According to r²SCAN+rVV10, PtN<sub>2</sub>Se<sub>2</sub> (C2/m) has a computed smallest direct gap of 1.79 eV and a computed band gap with SOC of 1.40 eV.
According to HSE06, MgAgAsO<sub>4</sub> (I-4) has a computed smallest direct gap of 3.86 eV and a computed band gap with SOC of 3.45 eV.